{"formula": "β-Si3N4(0001) with 6.0 NH2 and 6.0 NH per nm²", "case": "etch step (*N)SnF3 + H2O(g) → *NH + SnF3(OH)(g) (H2O breaking the last Sn-N back bond; once the site has reacted with 2 HF; Sn in place of the reacting Si atom; the site also has a dative bond to *NH; the site also has a dative bond to *NH2), 1.50 nm² cell", "xc": "r2SCAN+rVV10", "remark": "this method missed its lab check on barriers", "activation barrier (from the adsorbed state) [eV]": 1.35, "transition-state energy (relative to the separated reactants) [eV]": 0.79, "reverse barrier (from the adsorbed products) [eV]": 1.76, "overall barrier (largest rise from any state to a later one, desorption included) [eV]": 2.61}
{"formula": "amorphous MoO3 with 4.1 OH per nm² (a model of molybdenum's native oxide)", "case": "reaction HfCp(NMe2)3 → Hf(C5H5)(NMe2)2* + NMe2* (HfCp(NMe2)3 = (cyclopentadienyl)tris(dimethylamido)hafnium), 1.46 nm² cell", "xc": "optB88-vdW//r2SCAN+rVV10", "remark": "r2SCAN+rVV10 missed its lab check on barriers; a lower path may exist; an electron probably moves on adsorption; its electronic state is in doubt; one patch of a glass that a learned potential made; the path was followed in a higher electronic state", "activation barrier (from the adsorbed state) [eV]": 0.50}
{"formula": "otherwise H-terminated Ge(110)", "case": "reaction Si2H5* → SiH* + SiH4(g) (elimination from an adsorbed fragment; the group's SiH3 leaves with one of its own H atoms) at two bonded surface atoms (Ge-Si2H5 and Ge-H), 1.36 nm² supercell", "xc": "r2SCAN+rVV10", "remark": "not checked against measurements", "activation barrier [eV]": 1.78, "reverse barrier (from the adsorbed products) [eV]": 0.01, "overall barrier (largest rise from any state to a later one, desorption included) [eV]": 1.99}
{"formula": "clean Si₀.₅Ge₀.₅(001)-(2×1) at the in-plane lattice constant of Si (−2.0% strain)", "case": "reaction BH3(g) → BH2* + H* (dissociative adsorption; BH2 goes to the Si atom and H to the Ge atom) at the two atoms of one dimer (bare Si and bare Ge), 2.36 nm² supercell", "xc": "HSE06-D3(BJ)//r2SCAN+rVV10", "remark": "r2SCAN+rVV10 missed its lab check on barriers; one random arrangement of the alloy", "activation barrier (from the adsorbed state) [eV]": 0.08, "transition-state energy (relative to the separated reactants) [eV]": -1.69, "reverse barrier [eV]": 0.05}
{"formula": "TiN(100) (clean surface)", "case": "reaction Ru(EtCp)(dmpd) → Ru(EtCp)* + dmpd* (Ru(EtCp)(dmpd) = (2,4-dimethylpentadienyl)(ethylcyclopentadienyl)ruthenium) at a full inhibitor layer of butanethiol (bound by BuSH → C4H9S* + ½ H2; 5.6 per nm²), less one molecule per cell,, surface cell area 1.78 nm²", "xc": "rev-vdW-DF2//r2SCAN+rVV10", "remark": "not checked against measurements; from a constrained structure, not a true saddle; its electronic state is in doubt; the inhibitors move aside, over an unknown barrier; the reference layer relaxed to a lower form", "activation barrier (from the adsorbed state) [eV]": 8.74}
{"formula": "Br-covered Pt(111) (0.9 Br atoms per nm² on the terrace)", "case": "etch step *PtBr + *Br → PtBr2(g) (the Pt is an adatom, and takes Br from the terrace), 1.07 nm² supercell", "xc": "RPBE//r2SCAN+rVV10", "remark": "not checked against measurements; a higher saddle may lie on the way; its electronic state is in doubt", "activation barrier [eV]": 0.12, "reverse barrier (from the adsorbed products) [eV]": 0.40}
{"formula": "O(2×2)/Ru(0001) (θ = 0.25 ML, hcp hollow)", "case": "reaction Pt(MeCp)Me3 → C9H15Pt* + H* (dissociative adsorption), 1.01 nm² supercell", "xc": "r2SCAN+rVV10", "remark": "this method missed its lab check on barriers", "activation barrier (from the adsorbed state) [eV]": 0.92, "transition-state energy (relative to the separated reactants) [eV]": -0.35, "reverse barrier [eV]": 0.18, "overall barrier (largest rise from any state to a later one) [eV]": 0.92}
{"formula": "a-SiO₂ with F at an areal density of 4.1 × 10¹⁴ cm⁻²", "case": "etch step (*O)2SiF2 + HF(g) + H2O(g) → (*O)SiF3 + *OH + H2O(g) (HF breaking the Si-O back bond, with H2O as the proton's relay), site: Si, initial bonds: F 1.56 Å, F 1.58 Å, O 1.60 Å, O 1.61 Å, bond broken: 1.61 Å, cell area: 1.45 nm²", "xc": "RPBE//r2SCAN+rVV10", "remark": "r2SCAN+rVV10 missed its lab check on barriers; one patch of a glass that a learned potential made; one site of one small amorphous model; the surface is metastable, as it has a lower form", "activation barrier (from the adsorbed state) [eV]": 0.29, "transition-state energy (relative to the separated reactants) [eV]": 0.27, "reverse barrier (from the adsorbed products) [eV]": 0.56, "overall barrier (largest rise from any state to a later one, desorption included) [eV]": 0.35}
{"formula": "Si(111) terminated with one Cl per outermost Si atom", "case": "etch step Cl2(g) → Cl (held as an anion, near the surface but with no covalent bond to it) + Cl (on its neighbour Si and the site's own Si), with the surface's Si-Si (the named bond) parted (the first reaction of Cl2 near the Si-Si back bond of (*Si)2SiCl2; once the site has reacted with 1 Cl2), 1.15 nm² supercell", "xc": "rev-vdW-DF2//r2SCAN+rVV10", "remark": "r2SCAN+rVV10 missed its lab check on barriers; an adsorbed atom starts beneath the surface; another bond may react more easily; includes the strain of a crowded layer", "activation barrier (from the adsorbed state) [eV]": 1.13, "transition-state energy (relative to the separated reactants) [eV]": 0.93, "reverse barrier [eV]": 1.19, "overall barrier (largest rise from any state to a later one) [eV]": 1.13}
{"formula": "a-WO₃ surface (4.1 OH nm⁻²) representing the native oxide of tungsten", "case": "reaction C2H3O2* + H2O → AcOH + OH* at a full inhibitor layer of acetic acid (bound by AcOH + OH* → C2H3O2* + H2O; 3.4 per nm²), surface cell area 1.46 nm²", "xc": "HSE06-D3(BJ)//r2SCAN+rVV10", "remark": "r2SCAN+rVV10 missed its lab check on layers' densities and losses; a higher saddle may lie on the way; one patch of a glass that a learned potential made; other bonds change too", "activation barrier (from the adsorbed state) [eV]": 1.88}
{"formula": "vitreous CaMgSi₂O₆", "case": "reaction Si-O + H2O → Si-OH + H-O of one molecule with one Si-O bond, one typical bond, r(Si–O) = 1.62 Å, CN(attacked Si) = 4 O, CN(leaving O) = 1 Si + 2 Ca, θ at O = 94°, 108° relative to the bond", "xc": "PBE0-D3(BJ) on r2SCAN+rVV10 geometries", "remark": "barely checked against measurements; a learned potential made the glass; other bonds change too; probably about 0.2 eV too low, to judge by coupled cluster on molecules; the search is unsure in glasses with a metal; the highest of 2 saddles; includes the molecule's move from another atom, where it may react more easily; a higher saddle may lie on the way", "activation barrier (from the molecule's lowest state beside the bond) [eV]": 1.16}
{"formula": "amorphous InGaZnO₄ surface with an OH density of 6.9 nm⁻²", "case": "reaction O-TaCl4* + H2O → O-TaCl3(OH)* + HCl (co-reactant's ligand exchange; following O-H* + TaCl5 → O-TaCl4* + HCl; the grafted Ta is bonded to one O and one OH of the surface), 1.16 nm² supercell", "xc": "r2SCAN+rVV10", "remark": "this method missed its lab check on barriers; a higher saddle may lie on the way; one patch of a glass that a learned potential made; other bonds change too", "activation barrier (from the adsorbed state) [eV]": 1.29, "overall barrier (largest rise from any state to a later one, desorption included) [eV]": 1.32}
{"formula": "clean (001) surface of C54-type TiSi₂", "case": "reaction Ru(cymene)(chd) → C16H21Ru* + H* (by C-H scission; Ru(cymene)(chd) = (1,3-cyclohexadiene)(p-cymene)ruthenium), surface cell area 1.57 nm²", "xc": "optB88-vdW//r2SCAN+rVV10", "remark": "r2SCAN+rVV10 missed its lab check on barriers; a higher saddle may lie on the way; the adsorbed molecule has a nearly broken bond; the slab has a lower form", "activation barrier (from the adsorbed state) [eV]": 0.35}
{"formula": "amorphous HfO₂ surface with an OH density of 6.7 nm⁻²", "case": "reaction OH* + MeSH → SMe* + H2O (MeSH = methanethiol), surface cell area 1.19 nm²", "xc": "optB88-vdW//r2SCAN+rVV10", "remark": "r2SCAN+rVV10 missed its lab check on barriers; an unconfirmed saddle; one patch of a glass that a learned potential made; the saddle may be that of another motion", "activation barrier (from the adsorbed state) [eV]": 0.49, "transition-state energy (relative to the separated reactants) [eV]": -0.39}
{"formula": "Cl-covered Ti(0001) (5.1 Cl atoms per nm² on the terrace)", "case": "etch step *TiCl2 + *Cl → TiCl3(g) (the Ti is an adatom, and takes Cl from the terrace), 1.19 nm² supercell", "xc": "RPBE//r2SCAN+rVV10", "remark": "not checked against measurements; a higher saddle may lie on the way; its electronic state is in doubt; r2SCAN+rVV10's magnetism here may be an artefact", "activation barrier [eV]": 0.29}
{"formula": "bare (110) face of tungsten", "case": "reaction MoO2Cl2 → MoO2Cl2* (between the inhibitors) at a full inhibitor layer of pyridine (bound by pyridine → C5H4N* + ½ H2; 4.7 per nm²), surface cell area 1.48 nm²", "xc": "r2SCAN+rVV10", "remark": "not checked against measurements; the adsorbed precursor is ionized, so this holds only at about one per cell; the inhibitors move aside, over an unknown barrier; the top may be a constrained point on the way into the layer", "activation barrier (from the adsorbed state) [eV]": 0.25}